| compound | system | theory | remark | reaction energy ΔE for V_O (charge 0) + ½F2 → filled site (charge +1) with E_F at the conduction band minimum (negative if favourable) [eV] | reaction energy ΔE for V_O (charge +2) + ½F2 → filled site (charge +1) with E_F at the conduction band minimum (negative if favourable) [eV] |
|---|---|---|---|---|---|
| F on O's site in amorphous InGaZnO4 (cooled at 3 K/ps) | mean over sites | HSE06 | a learned potential made the glass; not checked against measurements | -4.35 | -4.64 |